Computed values

- Dy3 K3 S8 U1 (No. 166): HSE (remark: 4f levels left out) calculated least direct gap 2.74 eV
- Cs2 Sb1 Tl1 (No. 11): HSE calculated least direct gap 0.88 eV, calculated band gap with spin-orbit coupling 0.77 eV, calculated least direct gap with spin-orbit coupling 0.80 eV
- H3 Ni1 O7 S1 Y1 (No. 62): HSE calculated least direct gap 5.71 eV
- Ag2 Cs2 S4 Zr1 (No. 21): HSE calculated least direct gap 3.64 eV, calculated band gap with spin-orbit coupling 3.07 eV